## LiAg2Al (Fm-3m)
r2SCAN results
remark: metallic, and in good metals electrons carry most of the heat
Wiedemann–Franz estimate of κe at room temperature: 150 W m⁻¹ K⁻¹
Pugh ratio (K/G): 2.24
compressional wave velocity: 4.43 km s⁻¹
S-wave velocity VS: 2.35 km s⁻¹
vm: 2.62 km s⁻¹
Debye temp.: 313 K
minimum phonon thermal conductivity: 0.82 W m⁻¹ K⁻¹

## C5H6AgNO3 (P21, #4)
r2SCAN+rVV10 results
energy offset between the first and second valence bands: 0.00 eV